- TiSiN2O in Cc, (010) surface, 11.6 Å film: PW91 calculated lowest direct band-gap energy E_dir 1.811 eV
- Rh2O3 in R-3c, (0001) surface, 9.3 Å film: DFT-PBEsol (remark: doubtful: it includes the strain energy of another functional's geometry) E_surf 1.5 J m-2
- ordered In₀.₅Al₀.₅As₀.₅Sb₀.₅ in P3m1: HSEsol calculated energy gap 0.6 eV
- ordered In₀.₇₅Ga₀.₂₅Te in I-42m, (100) facet, thickness t = 8.2 Å: DFT (LDA) ionization energy 5.1 eV
- GeSi₂O₆ in C2, substitutional B impurity at the Si site, doped with 12.5% boron: HSE06@PBE calculated largest energy gap near the Fermi level 5.331 eV, calculated E_LUMO − E_HOMO 0.804 eV, total spin moment per cell 1 μ_B, max. atomic spin moment m_s 0.151 μ_B
- PdPtAsI in R3m, 2D form, 2L: optB88-vdW (remark: doubtful) workfunction 4.9 eV
- PdNiSi₂ in P2₁/m, (010) facet, thickness t = 6.8 Å: DFT-PBEsol workfunction 4.7 eV
- W₂MoCrN₄ in P-3m1, substitutional vanadium impurity at the Cr site, 1 of 4 replaced: DFT (r2SCAN) (remark: doubtful) cell parameter a 2.851 Å, cell parameter along the c axis 11.16 Å, average of the 6 shortest interatomic distances from the doping site 2.132 Å, relative change in volume per atom 1.796 %
- BiSbSeTe₂ in Cm, (010) facet, thickness t = 6.4 Å: WC calculated energy gap 0.0 eV
- MoSSe in Cm: DFT (LDA) calculated lowest direct band-gap energy E_dir 1.419 eV
- CdMnTe2 in Pmn21: PBE+U (remark: not the ground state) max. atomic spin moment m_s 4.557 μ_B
- ordered Sb₂Se₀.₅STe₁.₅ in P1: PBE+D3(BJ) (remark: doubtful: the gap is so narrow that the bands may be inverted) conduction-band effective mass 0.18 m₀
- AgGaBr₄ in C2/m, 2D form, 2L: PBE+D3(BJ) calculated energy gap 1.3 eV
- AuGaTe₂ in P3m1: DFT (LDA) (remark: doubtful: it includes the strain energy of another functional's geometry) formation energy from the elements 0.0 eV/atom
- ordered KTa₀.₅Nb₀.₅O₃ in P4/mmm: DFT-PBEsol cell parameter a 3.986 Å, cell parameter along the c axis 7.972 Å
- GeSb2Te4, neutral Te-on-Ge antisite in a sheet, 28-atom cell: DFT-PBEsol (remark: doubtful) electron affinity χ 4.2 eV